DFT results

DFT (PBE) predicts that a nanosheet of germanium telluride (GeTe) has an E$_{vac}$ − E$_{VBM}$ of 4.23 eV.